Computed values

non-spin-polarized r2SCAN+rVV10//rev-vdW-DF2 run on the reaction Rh(MeCp)* → Rh(cyclo[C(CH2)CHCHCHCH])* + H* on Rh(100) (remark: the same calculation in rev-vdW-DF2 missed its lab check; these minima needn't be the lowest) finished: forward barrier height from the neighboring reactant-side minimum to the saddle point = 0.491 eV, reverse activation barrier from the local minimum immediately after the transition state = 1.012 eV
non-spin-polarized r2SCAN+rVV10//rev-vdW-DF2 run on reaction CH2NH* → CH2N* + H* on η2-CuAl(001) (remark: the same calculation in rev-vdW-DF2 missed its lab check; these minima needn't be the lowest) finished: forward barrier height from the neighboring reactant-side minimum to the saddle point = 1.204 eV, reverse activation barrier from the local minimum immediately after the transition state = 0.693 eV
non-spin-polarized r2SCAN+rVV10//rev-vdW-DF2 run on NHN(ads) → NH(ads) + N(ads) on the Ir(100) surface (remark: the same calculation in rev-vdW-DF2 missed its lab check; these minima needn't be the lowest) finished: forward barrier height from the neighboring reactant-side minimum to the saddle point = 0.560 eV, reverse activation barrier from the local minimum immediately after the transition state = 0.774 eV
non-spin-polarized r2SCAN+rVV10//rev-vdW-DF2 run on the reaction SiClCH3* → CH3* + SiCl* on HfSi(210) (remark: the same calculation in rev-vdW-DF2 missed its lab check; these minima needn't be the lowest) finished: forward barrier height from the neighboring reactant-side minimum to the saddle point = 1.127 eV, reverse activation barrier from the local minimum immediately after the transition state = 0.148 eV